DFT results

According to vdW-DF-cx, Co1 Ru1 Si4 in R-3m, rhombohedral has an average DOS within approximately ±0.2 eV of the Fermi level of 0.345 states/eV per atom. According to PBEsol, Br1 Sb1 Tl2 in P-6m2, hexagonal has an average DOS within approximately ±0.2 eV of the Fermi level of 0.269 states/eV per atom. At the LDA level, Ge4 Si3 Ta1 in P-43m, cubic shows an average DOS within approximately ±0.2 eV of the Fermi level of 0.438 states/eV per atom, a G_H of 24.39 GPa, an E_VRH of 66.56 GPa, a stiffness matrix element C11 of 107.0 GPa, a stiffness matrix element C12 of 69.16 GPa and a stiffness matrix element C44 of 28.93 GPa. According to WC, B2 AlRu has an average DOS within approximately ±0.2 eV of the Fermi level of 0.793 states/eV per atom and an avg. Fermi velocity v_F of 5.567 10⁵ m/s. According to r2SCAN, Ba1 Ca1 O6 Pb2 in P4/mmm, tetragonal (remark: doubtful) has an average DOS within approximately ±0.2 eV of the Fermi level of 0.043 states/eV per atom. According to LDA, Hf3TiN4 in R-3m has an average DOS within approximately ±0.2 eV of the Fermi level of 0.325 states/eV per atom. At the PBE level, Ag1 Au2 In1 in Pmm2, orthorhombic shows an average DOS within approximately ±0.2 eV of the Fermi level of 0.262 states/eV per atom and an avg. Fermi velocity v_F of 11.58 10⁵ m/s. At the rev-vdW-DF2 level, RhPtP2F2 in P3m1 (at 1.5 GPa) shows an average DOS within approximately ±0.2 eV of the Fermi level of 0.392 states/eV per atom. According to LDA, Au2 Co1 Pt1 Si4 in Pm, monoclinic has an average DOS within approximately ±0.2 eV of the Fermi level of 0.350 states/eV per atom. At the r2SCAN level, TiTa2NbC4 in P2/m shows an average DOS within approximately ±0.2 eV of the Fermi level of 0.308 states/eV per atom. According to PBEsol, SnGe7 in R3m (+3% biaxial strain in the (0001) plane, other dimensions held) has an average DOS within approximately ±0.2 eV of the Fermi level of 0.067 states/eV per atom, a strain-induced change in total energy of 18.92 meV atom⁻¹ and an average in-plane normal stress (+ tensile, − compressive) of 4.040 GPa. At the PW91 level, hafnium nitride in P63/mmc, hexagonal (+1.2% uniaxial strain along [0001]) shows an average DOS within approximately ±0.2 eV of the Fermi level of 0.267 states/eV per atom.